Simulation summary

Compound, Symmetry, Case, observed, Method, Remark, Result
h-scandium nitride, -, -, ScN (Fm-3m): band gap 0.9 eV, PBEsol0, -, calculated band gap 2.16 eV
intermetallic MnCoAgSn, #216, +1.6% uniaxial strain along [111], -, GGA-PBEsol, -, net magnetic moment 1.06 μB per atom
scandium yttrium aluminum oxide ScYAl2O6, #164, -2% biaxial strain in the (0001) plane, -, GGA-PBE, -, lattice constant a 3.292 Å; lattice constant c 11.80 Å; density 4.256 g/cm³; mean distance to the nearest neighbour 1.940 Å; shortest distance from O to its first shell of neighbours 1.868 Å; longest distance from O to its first shell of neighbours 1.901 Å
ZnSnN2, P-6m2, -, -, PET-OMat-S (machine-learned potential), doubtful: it includes the strain energy of another functional's geometry, formation energy 0.73 eV per atom